First-principles data

Cu3Ni2Pt [Amm2, orthorhombic] by EAM (force field) => lowest optical phonon at the zone centre (negative if imaginary) 79.08 cm⁻¹
O6P2W [C2/m, monoclinic] by PET-MAD-S 1.6 (machine-learned potential) => lowest optical phonon at the zone centre (negative if imaginary) -344.2 cm⁻¹
CuMo4Ti [F-43m, cubic] by r2SCAN meta-GGA => lowest optical phonon at the zone centre (negative if imaginary) 101.0 cm⁻¹
TiNi2 [Fd-3m] by DFT (PBEsol) => lowest optical phonon at the zone centre (negative if imaginary) -34.12 cm⁻¹
Mo2NiRh [P4/mmm, tetragonal] by MACE-MPA-0 (machine-learned potential) => lowest optical phonon at the zone centre (negative if imaginary) 116.3 cm⁻¹
AgC2Rb [P4_2/mmc, tetragonal] by PBEsol+D3 => lowest optical phonon at the zone centre (negative if imaginary) 38.07 cm⁻¹
Au2AgSb [P4/mmm] by PET-OMat-S (machine-learned potential) => lowest optical phonon at the zone centre (negative if imaginary) 51.04 cm⁻¹
Ge3Li4Sr [P4/mmm, tetragonal] by SevenNet-0 (machine-learned potential) (remark: doubtful: it relaxed to a cell whose proportions differ from the given one's by over 8%) => lowest optical phonon at the zone centre (negative if imaginary) 47.49 cm⁻¹